First-principles data

With rev-vdW-DF2//r2SCAN+rVV10, we obtain for the reaction Ru(tmm)(CO)3 → C7H5O3Ru* + H* (by C-H scission, and then H2O leaves to the gas; Ru(tmm)(CO)3 = tricarbonyl(trimethylenemethane)ruthenium) at a full inhibitor layer of 3-hexyne (bound by hexyne + H* → C6H11*; 2.8 per nm²) on model of the native oxide film on cobalt, wurtzite CoO(0001) with bridging OH at a surface density of 5.7 nm⁻² (1.40 nm² supercell) (remark: not checked against measurements; an unconfirmed saddle; this method nearly closes the oxide's gap) a transition-state energy (relative to the separated reactants) of 2.30 eV, an activation barrier (from the adsorbed state) of 2.61 eV and a shift of the transition-state energy by the inhibitor (inhibited less uninhibited surface, each at its best site) of 1.97 eV. Calculations on H2 adsorbed on AlN(0001) with its topmost Al atoms 75% NH2-capped and 25% NH3-capped, following MoO2Br2 chemisorption via N-H* + MoO2Br2 → N-MoO2Br* + HBr (1.00 nm² supercell) with transition-state theory on optB88-vdW//r2SCAN+rVV10 (remark: not checked against measurements; the polar slab has an unscreened field; the precursor's own reaction is doubtful) yield a Arrhenius activation energy of molecular desorption (250 °C) of 0.02 eV, a log10 of the rate constant of molecular desorption in s⁻¹ (150 °C) of 12.4, a log10 of the rate constant of molecular desorption in s⁻¹ (250 °C) of 12.5, a log10 of the rate constant of molecular desorption in s⁻¹ (350 °C) of 12.5 and a log10 of the rate constant of molecular desorption in s⁻¹ (450 °C) of 12.5. With transition-state theory on optB88-vdW//r2SCAN+rVV10, we obtain for the reaction Cu(hfac)2 → C10HCuF12O4* + H* (by C-H scission; Cu(hfac)2 = bis(hexafluoroacetylacetonato)copper) at a full inhibitor layer of (dimethylamino)trimethylsilane (bound by SiMe3(NMe2) → SiC5H14N* + ½ H2; 1.9 per nm²) on bare Ru(0001) (1.57 nm² cell, gas at 10 Pa) (remark: not checked against measurements; an unconfirmed saddle; the adsorbed precursor is ionized, so this holds only at about one per cell; the inhibitors move aside, over an unknown barrier; with estimated vibrations) a Arrhenius activation energy of the reaction from the adsorbed state (250 °C) of 0.77 eV and a log10 of the rate constant of the reaction from the adsorbed state in s⁻¹ (250 °C) of 3.1. Calculations on the reaction C3H7O* + H2 → iPrOH + H* at a full inhibitor layer of isopropanol (bound by iPrOH → C3H7O* + ½ H2; 4.0 per nm²) on clean W(110) surface (1.48 nm² supercell) with r2SCAN+rVV10 yield a H-O distance at the transition state (a bond that the reaction forms) of 1.18 Å, a H-H distance at the transition state (a bond that the reaction breaks) of 2.28 Å, a O-W distance at the transition state (a bond that the reaction breaks, shortest of 3) of 2.24 Å, a O-W distance at the transition state (a bond that the reaction breaks, longest of 3) of 2.91 Å, a lower bound on the transition state's imaginary frequency of 1157 cm-1 and a zero-point correction to the transition-state energy (relative to the separated reactants) of 0.03 eV. With transition-state theory on HSE06-D3(BJ)//r2SCAN+rVV10, we obtain for the reaction Ru(EtCp)* + H2 → RuH(EtCp)* + H* (with that H on an atom that held the fragment) on amorphous Si3N4 with 4.3 NH2 and 4.3 NH per nm², carrying the product of N-H* + Ru(EtCp)(NC4H4) → N-Ru(EtCp)* + pyrrole (1.16 nm² cell, gas at 10 Pa) (remark: not checked against measurements; a higher saddle may lie on the way; a lower path may exist; its edge-sharing tetrahedra may be unusually reactive; one patch of a glass that a learned potential made; the precursor's own reaction is doubtful; the slab has a lower form) a Arrhenius activation energy of the reaction from the adsorbed state (250 °C) of 0.89 eV, a log10 of the rate constant of the reaction from the adsorbed state in s⁻¹ (250 °C) of 1.8, a log10 of the reverse rate constant in s⁻¹ (250 °C) of 3.5 and a log10 of the forward rate per site in s⁻¹, ignoring the reverse reaction (250 °C) of -5.5. Calculations on the reaction O-H* + Ru(acac)2(CO)2 → O-Ru(acac)(CO)2* + Hacac (Ru(acac)2(CO)2 = bis(acetylacetonato)dicarbonylruthenium) at a full inhibitor layer of bis(dimethylamino)dimethylsilane (bound by SiMe2(NMe2)2 + H* → SiC4H12N* + C2H7N; 2.1 per nm²) on amorphous SiO2 with 4.1 OH per nm² (1.45 nm² cell, gas at 10 Pa) with transition-state theory on r2SCAN+rVV10 (remark: not checked against measurements; from a constrained structure, not a true saddle; one patch of a glass that a learned potential made; the slab has a lower form; the top may be a constrained point on the way into the layer; with estimated vibrations) yield a Arrhenius activation energy of the reaction from the adsorbed state (250 °C) of 1.93 eV, a log10 of the rate constant of the reaction from the adsorbed state in s⁻¹ (250 °C) of -7.8, a log10 of the reverse rate constant in s⁻¹ (250 °C) of 6.2 and a log10 of the reaction probability per collision (250 °C) of -19.9. Calculations on HfCl4 adsorbed on a full inhibitor layer of pinacolborane (bound by HBpin → BC6H12O2* + ½ H2; 2.7 per nm²) on clean Cu(111) surface (1.48 nm² supercell, gas pressure 10 Pa) with transition-state theory on rev-vdW-DF2//r2SCAN+rVV10 (remark: not checked against measurements; with estimated vibrations) yield a log10 of the equilibrium fractional coverage by the intact molecule, ignoring reactions (250 °C) of -10.6. With transition-state theory on r2SCAN+rVV10, we obtain for the reaction [C6H6N]* + WCl5 → Cl* + [C6H6N]WCl4 at a full inhibitor layer of aniline (bound by aniline → C6H6N* + ½ H2; 4.5 per nm²) on pristine (100) surface of TiN (1.78 nm² supercell, gas pressure 10 Pa) (remark: not checked against measurements; from a constrained structure, not a true saddle; in the adsorbed product the ligand only bridges to the surface; the top may be a constrained point on the way into the layer; with estimated vibrations) a log10 of the reverse rate constant in s⁻¹ (400 °C) of -7.1. With transition-state theory on r2SCAN+rVV10, we obtain for the reaction Ru(Et-chd)* + H2 → Ru(H2)* + Et-chd (with the co-reactant's H-H bond parted) on amorphous Ta2O5 with 4.7 OH per nm², carrying the product of Ru(PhEt)(Et-chd) → RuC8H12* + C8H10* (and then C8H10 leaves to the gas) (1.27 nm² cell, gas at 10 Pa) (remark: not checked against measurements; a barrierless path may exist; a higher saddle may lie on the way; a lower path may exist; includes a rearrangement of the surface; one patch of a glass that a learned potential made; the precursor's own reaction is doubtful; the slab has a lower form) a log10 of the net rate per site in s⁻¹, ignoring competing reactions (150 °C) of -11.5, a log10 of the net rate per site in s⁻¹, ignoring competing reactions (250 °C) of -8.7, a log10 of the net rate per site in s⁻¹, ignoring competing reactions (350 °C) of -6.9 and a log10 of the net rate per site in s⁻¹, ignoring competing reactions (450 °C) of -5.6. Calculations on the reaction Cl* + HfCp(NMe2)3 → NMe2* + Hf(C5H5)Cl(NMe2)2 (HfCp(NMe2)3 = (cyclopentadienyl)tris(dimethylamido)hafnium) on Cl-capped silicon (100)-(2×1) surface, one Cl on each atom of the dimers (1.18 nm² supercell, gas pressure 10 Pa) with transition-state theory on optB88-vdW//r2SCAN+rVV10 (remark: r2SCAN+rVV10 missed its lab check on sticking probabilities; a lower path may exist; an electron probably moves on adsorption) yield a log10 of the net rate per site in s⁻¹, ignoring competing reactions (150 °C) of -10.1, a log10 of the net rate per site in s⁻¹, ignoring competing reactions (250 °C) of -8.9, a log10 of the net rate per site in s⁻¹, ignoring competing reactions (350 °C) of -8.2 and a log10 of the net rate per site in s⁻¹, ignoring competing reactions (450 °C) of -7.7. Calculations on tricarbonyl(trimethylenemethane)ruthenium adsorbed on a full inhibitor layer of 3-hexyne (bound by hexyne → C6H10*; 0.6 per nm²) on disordered RuO2 layer on Ru(0001), with 3.8 OH per nm² (a model of ruthenium's native oxide) (1.57 nm² supercell) with rev-vdW-DF2//r2SCAN+rVV10 (remark: not checked against measurements; its electronic state is in doubt; one patch of a glass that a learned potential made) yield a molecular adsorption energy (negative if bound) of -0.78 eV. With transition-state theory on rev-vdW-DF2//r2SCAN+rVV10 (no better than guessing on published processes), we obtain for the initial uptake of MoF6 with no inhibitor on bare CoSi2(111), ending in a Si-Co-Si trilayer versus amorphous Si3N4 with 4.3 NH2 and 4.3 NH per nm² (precursor partial pressure 10 Pa) (remark: this method missed its lab check on sticking probabilities; first steps on ideal surfaces, not a film's selectivity; one patch of a glass that a learned potential made; the limits are for a further step that takes 1 s or no time; the slab has a lower form; this approach missed its lab check on selectivity; uptake on CoSi2(111) may be too high) a lower limit of log10 of the uptake rate on CoSi2(111) over that on Si3N4 (550 °C) of 0.6 and a upper limit of log10 of the uptake rate on CoSi2(111) over that on Si3N4 (550 °C) of 3.3. With transition-state theory on rev-vdW-DF2//r2SCAN+rVV10, we obtain for the reaction Si(NCO)4 → Si(NCO)3* + NCO* at a full inhibitor layer of butanethiol (bound by BuSH → C4H9S* + ½ H2; 5.9 per nm²) on clean Mo(110) surface (1.54 nm² supercell, gas pressure 10 Pa) (remark: not checked against measurements; from a constrained structure, not a true saddle; its electronic state is in doubt; the inhibitors move aside, over an unknown barrier; the top may be a constrained point on the way into the layer; with estimated vibrations) a log10 of the net rate per site in s⁻¹, ignoring competing reactions (150 °C) of -40.1, a log10 of the net rate per site in s⁻¹, ignoring competing reactions (250 °C) of -33.7 and a log10 of the net rate per site in s⁻¹, ignoring competing reactions (350 °C) of -29.2. With transition-state theory on optB88-vdW//r2SCAN+rVV10, we obtain for the reaction HfCp(NMe2)3 → C11H22HfN3* + H* (by C-H scission, on the surface's metal atoms; HfCp(NMe2)3 = (cyclopentadienyl)tris(dimethylamido)hafnium) on distorted bare cubic TaN(100) surface (1.54 nm² supercell, gas pressure 10 Pa) (remark: r2SCAN+rVV10 missed its lab check on sticking probabilities; a structure isn't fully relaxed; its electronic state is in doubt; the ideal slab's distortion is peculiar to this cell; with estimated vibrations) a log10 of the reverse rate constant in s⁻¹ (250 °C) of -3.5 and a log10 of the reaction probability per collision (250 °C) of 0.0. With r2SCAN+rVV10, we obtain for the reaction HfCp2Cl2 → C10H9Cl2Hf* + H* (by C-H scission; HfCp2Cl2 = dichlorobis(cyclopentadienyl)hafnium) on clean Co(0001) surface (0.84 nm² supercell) (remark: this method missed its lab check on barriers) a transition-state energy (relative to the separated reactants) of -1.11 eV. Calculations on the reaction HfCl4 → HfCl3* + Cl* at a full inhibitor layer of (dimethylamino)trimethylsilane (bound by SiMe3(NMe2) → SiC5H14N* + ½ H2; 1.9 per nm²), less one molecule per cell, on clean Ir(111) surface (1.59 nm² supercell, gas pressure 10 Pa) with transition-state theory on r2SCAN+rVV10 (remark: not checked against measurements; the product can fall back, so it assumes a further step that takes 1 s; with estimated vibrations) yield a log10 of the net rate per site in s⁻¹, ignoring competing reactions (150 °C) of -3.6, a log10 of the net rate per site in s⁻¹, ignoring competing reactions (250 °C) of -2.7 and a log10 of the net rate per site in s⁻¹, ignoring competing reactions (350 °C) of -2.2.